DFT results

Q: What does r²SCAN give for a single Pb impurity in porous organosilicate glass (SiCOH) with methyl groups numbering two-thirds of the Si atoms (charge state +2, ground-state site in each structural model, averaged over models) (remark: this method missed its lab check; the glass is a bond-switching model)?
A: The shortest interatomic distance from Pb is 2.46 angstrom.

Task: estimate the r²SCAN result for Pb dopant at an Si lattice site, 1/2⟨110⟩{001} Lomer edge dislocation, in Si (space group Fd$\bar{3}$m) (Burgers vector 1/2⟨110⟩, line along ⟨110⟩, glide plane (001), core structure: 5/7 ring, one defect per 15.4 Å of line) (remark: the crystal between the cell's cores is strongly sheared).
Answer: nearest-neighbor distance of Pb at the dislocation core, charge state 0 2.67 angstrom, Löwdin charge on Pb at the dislocation core in charge state 0 0.08 e, distance from the dislocation core center to the most stable site, q = 0 3.0 angstrom and excess Voronoi volume of its most stable site in the clean dislocation core, for charge state 0 20.7 %